{"compound": "BiMnInO₆", "space_group": "P-31c", "method": "r²SCAN+U shifted to the HSE06 gap", "refractive index at 589 nm (across c)": 2.55, "refractive index at 589 nm (along c)": 2.34}
{"compound": "SmFe₄Al₈", "space_group": "I4/mmm", "method": "r2SCAN", "unscreened plasma energy of free electrons [eV]": 3.88, "least unscreened plasma energy over polarisations [eV]": 3.07, "lowest plasmon [eV]": 17.08, "sunlight absorbed by an opaque piece [%]": 44, "daylight through a 10 nm film [%]": 28, "width of hyperbolic range [eV]": 0.00}
{"compound": "K(NH₃)₂Br", "space_group": "C2/c", "method": "HSE06", "calculated band gap [eV]": 5.36}
{"compound": "Cr2FeGeN", "space_group": "Pmm2", "method": "r²SCAN + spin-orbit coupling", "magnetic anisotropy constant [MJ/m³]": 1.09, "magnetic anisotropy energy [meV per magnetic atom]": 0.14}